Simulation summary

Crystal, Case, Method, Remark, Result
bare Ru(0001) slab, "reaction CH3O3S* + H2O → MeSO3H + OH* at a full inhibitor layer of methanesulfonic acid (bound by MeSO3H → CH3SO3* + ½ H2; 5.7 per nm²), lateral cell area: 1.57 nm²", r2SCAN+rVV10, this method missed its lab check on layers' densities and losses; the reference surface relaxed to a lower form; the top comes before the co-reactant splits, energy barrier with respect to the adsorbed state 2.32 eV; transition-state energy relative to the separated reactants 1.80 eV
amorphous Al2O3 with 7.2 F per nm², "reaction MoCl5 → MoCl4* + Cl*, 1.11 nm² cell, gas at 10 Pa", transition-state theory on optB88-vdW//r2SCAN+rVV10, r2SCAN+rVV10 missed its lab check on sticking probabilities; includes a rearrangement of the surface; one patch of a glass that a learned potential made; the adsorbed molecule has a nearly broken bond; the saddle may be that of another motion; the slab has a lower form; with estimated vibrations, "log k (base 10, k in s⁻¹) for the surface reaction from the adsorbed state at 250 °C -1.5"
pristine (100) surface of TiN, "reaction LaCp3 → La(C5H5)2* + C5H5* (LaCp3 = tris(cyclopentadienyl)lanthanum) at a full inhibitor layer of aniline (bound by aniline → C6H6N* + ½ H2; 4.5 per nm²), lateral cell area: 1.78 nm²", r2SCAN+rVV10, "not checked against measurements; a surface atom is drawn up, over an unknown barrier; from a constrained structure, not a true saddle", "transition-state energy relative to the separated reactants 7.16 eV; transition-state energy difference between the inhibited and uninhibited surfaces (inhibited − uninhibited, each at its best site) 7.93 eV"
"amorphous MoO3 with 4.1 OH per nm² (a model of molybdenum's native oxide), carrying the product of O-H* + MoO2(acac)2 → O-MoO2(acac)* + Hacac", "reaction MoO2(acac)* + H2 → MoHO(OH)(acac)*, lateral cell area: 1.46 nm²", HSE06-D3(BJ)//r2SCAN+rVV10, not checked against measurements; a structure isn't fully relaxed; one patch of a glass that a learned potential made; the precursor's own reaction is doubtful, energy barrier with respect to the adsorbed state 1.71 eV
bare C54-phase TiSi2(001), "H2 adsorbed on a full inhibitor layer of butanethiol (bound by BuSH → C4H9S* + H*; 5.1 per nm²), surface cell area 1.57 nm², p = 10 Pa", transition-state theory on rev-vdW-DF2//r2SCAN+rVV10, r2SCAN+rVV10 missed its lab check on layers' densities and losses; the slab has a lower form, "log10 of the equilibrium fractional coverage by the intact molecule at 250 °C, ignoring reactions -7.0"
hydroxylated rutile-type SnO2(110) with 4.7 μ1-OH and 4.7 μ2-OH per nm², "Mo(CO)6 adsorbed, lateral cell area: 1.29 nm²", transition-state theory on optB88-vdW//r2SCAN+rVV10, not checked against measurements; sensitive to the slab's thickness, "150 °C rate constant for desorption as the intact molecule, as log10(k/s⁻¹) 11.9; 250 °C rate constant for desorption as the intact molecule, as log10(k/s⁻¹) 12.8"
bare Cu(111), "reaction [C4H9S]* + Cu(hfac)2 → hfac* + [C4H9S]Cu(hfac) (Cu(hfac)2 = bis(hexafluoroacetylacetonato)copper) at a full inhibitor layer of butanethiol (bound by BuSH → C4H9S* + ½ H2; 6.1 per nm²), less one molecule per cell,, 1.48 nm² cell, gas at 10 Pa", transition-state theory on rev-vdW-DF2//r2SCAN+rVV10, "not checked against measurements; a surface atom is drawn up, over an unknown barrier; from a constrained structure, not a true saddle; with estimated vibrations", log10 γ (γ = reaction probability per collision) at 250 °C -19.1
amorphous HfO2 with 6.7 OH per nm², "reaction [C2H2N3]* + HfCl4 → Cl* + [C2H2N3]HfCl3* at a full inhibitor layer of 1,2,4-triazole (bound by triazole + OH* → C2H2N3* + H2O; 4.2 per nm²), 1.19 nm² cell", ωB97M-V//r2SCAN+rVV10, not checked against measurements; one patch of a glass that a learned potential made, "reaction energy to the adsorbed products, relative to the separated reactants -1.56 eV"
bare W(110) slab, "reaction SiH3(NiPr2) → SiH3* + NiPr2* (SiH3(NiPr2) = (diisopropylamino)silane) at a full inhibitor layer of aniline (bound by aniline → C6H6N* + ½ H2; 2.7 per nm²), lateral cell area: 1.48 nm²", optB88-vdW//r2SCAN+rVV10, "not checked against measurements; other bonds change too; the inhibitors move aside, over an unknown barrier", "reaction energy to the adsorbed products, relative to the separated reactants 0.68 eV"
bare Ir(111) slab, "(cyclopentadienyl)tris(dimethylamido)hafnium adsorbed, lateral cell area: 1.02 nm²", r2SCAN+rVV10, crowded by its periodic images; the adsorbed molecule has a nearly broken bond, minimum interatomic distance between Hf of the adsorbed molecule and Ir of the substrate surface 2.62 angstrom; minimum interatomic distance between C of the adsorbed molecule and Ir of the substrate surface 2.12 angstrom; minimum interatomic distance between N of the adsorbed molecule and Ir of the substrate surface 2.21 angstrom; adsorption-induced elongation of the molecule's longest-stretched Hf-C bond 117 %; net charge of the adsorbed molecule by Bader charge analysis 0.42 e
bare Rh(111) slab, "reaction Ru(EtCp)2 → C14H17Ru* + H* (by C-H scission; Ru(EtCp)2 = bis(ethylcyclopentadienyl)ruthenium) at a full inhibitor layer of aniline (bound by aniline → C6H6N* + ½ H2; 3.0 per nm²), less one molecule per cell,, lateral cell area: 0.99 nm²", r2SCAN+rVV10, r2SCAN+rVV10's magnetism here may be an artefact, q_Bader of the reacting Rh atom at the transition state 0.06 e; q_Bader of the reacting C atom at the transition state -0.21 e; q_Bader of the reacting H atom at the transition state 0.04 e
bare Mo(110), "reaction C4H7O* + H2 → C4H8O + H* at a full inhibitor layer of butanoic acid (bound by nPrCOOH → C4H7O* + O* + ½ H2; 3.9 per nm²), 1.54 nm² cell, gas at 10 Pa", transition-state theory on optB88-vdW//r2SCAN+rVV10, r2SCAN+rVV10 missed its lab check on layers' densities and losses; the top comes before the co-reactant splits; with estimated vibrations, "log k (base 10, k in s⁻¹) for the surface reaction from the adsorbed state at 250 °C 12.8"
amorphous SiO2 with 4.1 OH per nm², "Co(CO)3(NO) adsorbed, 1.45 nm² cell", transition-state theory on r2SCAN+rVV10, not checked against measurements; one patch of a glass that a learned potential made; the slab has a lower form, "Ea(molecular desorption, 250 °C) in the Arrhenius rate law 0.59 eV; log₁₀ of the Arrhenius prefactor for desorption of the intact molecule, in s⁻¹, at 250 °C 17.6; 150 °C rate constant for desorption as the intact molecule, as log10(k/s⁻¹) 10.5; 250 °C rate constant for desorption as the intact molecule, as log10(k/s⁻¹) 11.9; 350 °C rate constant for desorption as the intact molecule, as log10(k/s⁻¹) 12.8"
"disordered RuO2 layer on Ru(0001), with 3.8 OH per nm² (a model of ruthenium's native oxide), carrying the product of O-H* + RuO4 → O-RuO3(OH)*", "reaction RuO3(OH)* + H2 → (RuO3(OH)·H2)* (with its H-H bond parted), surface cell area 1.57 nm², p = 10 Pa", transition-state theory on rev-vdW-DF2//r2SCAN+rVV10, not checked against measurements; its electronic state is in doubt; one patch of a glass that a learned potential made; the reference surface relaxed to a lower form; the surface rearranged as it relaxed, "Arrhenius Ea of the reaction from the adsorbed state at 250 °C 0.81 eV; log k (base 10, k in s⁻¹) for the surface reaction from the adsorbed state at 250 °C 4.7; log10 of the reverse rate constant in s⁻¹ at 250 °C -9.8; log10 γ (γ = reaction probability per collision) at 250 °C -11.4"
wurtzite CoO(0001) with 5.7 bridging OH per nm² (a model of cobalt's native oxide), "reaction Ru(tmm)(CO)3 → Ru(tmm)(CO)2* + CO (Ru(tmm)(CO)3 = tricarbonyl(trimethylenemethane)ruthenium) at a full inhibitor layer of (dimethylamino)trimethylsilane (bound by SiMe3(NMe2) + H* → SiC3H9* + C2H7N; 2.8 per nm²), 1.40 nm² cell, gas at 10 Pa", transition-state theory on HSE06-D3(BJ)//r2SCAN+rVV10, "not checked against measurements; from a constrained structure, not a true saddle; with estimated vibrations", "log k (base 10, k in s⁻¹) for the surface reaction from the adsorbed state at 250 °C -30.3"
Si(100)-(2×1) surface with one NH2 and one H per dimer and all NH2 groups aligned on one side of the row, "reaction Si-H* + MoCl5 → Si-Cl* + MoHCl4, lateral cell area: 1.18 nm²", optB88-vdW//r2SCAN+rVV10, not checked against measurements, "reaction energy to the adsorbed products, relative to the separated reactants -0.95 eV; E(separated products) − E(separated reactants) -0.25 eV; byproduct desorption energy, E_des 0.70 eV"
pristine (100) surface of TiC, "reaction Ru(EtCp)2 → C14H17Ru* + H* (by C-H scission; Ru(EtCp)2 = bis(ethylcyclopentadienyl)ruthenium), surface cell area 1.21 nm², p = 10 Pa", transition-state theory on optB88-vdW//r2SCAN+rVV10, r2SCAN+rVV10 missed its lab check on sticking probabilities; crowded by its periodic images; with estimated vibrations, "log k (base 10, k in s⁻¹) for the surface reaction from the adsorbed state at 250 °C 3.8"
amorphous WO3 with 4.1 OH per nm² (a model of tungsten's native oxide), "reaction O-[C5H13O2Si]* + MoCl5 → O-MoCl4* + [C5H13O2Si]Cl at a full inhibitor layer of trimethoxy(propyl)silane (bound by Si(nPr)(OMe)3 + H* → SiC5H13O2* + CH4O; 2.0 per nm²), less one molecule per cell,, 1.46 nm² cell, gas at 10 Pa", transition-state theory on r2SCAN+rVV10, not checked against measurements; an unconfirmed saddle; one patch of a glass that a learned potential made; the separated products may be too high; with estimated vibrations, "base-10 logarithm of the per-site net rate in s⁻¹ at 250 °C, assuming no competing reactions -6.1; base-10 logarithm of the per-site net rate in s⁻¹ at 400 °C, assuming no competing reactions -4.8; base-10 logarithm of the per-site net rate in s⁻¹ at 550 °C, assuming no competing reactions -4.0"
a-Si3N4 slab terminated by NH2 (4.3 nm⁻²) and NH (4.3 nm⁻²), "reaction N-H* + Hf(NMe2)4 → N-Hf(NMe2)3* + HNMe2 (Hf(NMe2)4 = tetrakis(dimethylamido)hafnium) at a full inhibitor layer of pinacolborane (bound by HBpin + H* → BC6H12O2* + H2; 1.7 per nm²), less one molecule per cell,, lateral cell area: 1.16 nm²", optB88-vdW//r2SCAN+rVV10, not checked against measurements; crowded by its periodic images; its edge-sharing tetrahedra may be unusually reactive; one patch of a glass that a learned potential made; the slab has a lower form, energy barrier with respect to the adsorbed state 0.23 eV
"θ-TaN(0001), with a full layer of NH in the places of the next N", "reaction N-H* + Ru(EtCp)2 → N-Ru(EtCp)* + EtCpH (Ru(EtCp)2 = bis(ethylcyclopentadienyl)ruthenium), 0.89 nm² cell", RPBE//r2SCAN+rVV10, not checked against measurements; its electronic state is in doubt, "reaction energy to the adsorbed products, relative to the separated reactants 2.60 eV; E(separated products) − E(separated reactants) 2.04 eV; net reaction energy with reactants and products at infinite separation and the surface annealed 1.95 eV; byproduct desorption energy, E_des -0.56 eV"
amorphous Ta2O5 with 4.7 OH/nm² after Ru(chd)(CO)3 → Ru(chd)(CO)2* + CO, "reaction Ru(chd)(CO)2* + H2 → Ru(chd)(CO)2(H2) (which leaves the surface), lateral cell area: 1.27 nm²", optB88-vdW//r2SCAN+rVV10, not checked against measurements; one patch of a glass that a learned potential made; the precursor's own reaction is doubtful; the slab has a lower form, "reaction energy to the adsorbed products, relative to the separated reactants -0.13 eV; E(separated products) − E(separated reactants) 0.96 eV; byproduct desorption energy, E_des 1.09 eV"
"AlN(0001), with NH2 on three in four of the top Al atoms and NH3 on the rest, carrying the product of N-H* + Ru(acac)2(CO)2 → N-Ru(acac)(CO)2* + Hacac", "H2 adsorbed, 1.00 nm² cell", r2SCAN+rVV10, the polar slab has an unscreened field; the precursor's own reaction is doubtful, "change in the surface-normal dipole moment per cell on adsorption, positive if its positive end is on the vacuum side 0.00 e Å; zero-point correction to the adsorption energy, ΔE_ZPE 0.06 eV; harmonic adsorption entropy at 250 °C and 1 bar -78 J/(mol K)"
bare β-Mo2N(001), "reaction MoCl5 → MoCl4* + Cl*, lateral cell area: 1.44 nm²", r2SCAN+rVV10, not checked against measurements; its electronic state is in doubt; r2SCAN+rVV10's magnetism here may be an artefact; the slab has a lower form, "ΔE, separated reactants → adsorbed products, annealed surface -7.79 eV"
"hydroxylated hexagonal La2O3(0001), with 10.0 OH per nm²", "reaction [C6H6N]* + Ru(EtCp)2 → EtCp* + [C6H6N]Ru(EtCp) (Ru(EtCp)2 = bis(ethylcyclopentadienyl)ruthenium) at a full inhibitor layer of aniline (bound by aniline + OH* → C6H6N* + H2O; 3.3 per nm²), less one molecule per cell,, 1.20 nm² cell", rev-vdW-DF2//r2SCAN+rVV10, "not checked against measurements; the slab has a lower form; the surface has many forms, and lower ones may exist", E(separated products) − E(separated reactants) 2.66 eV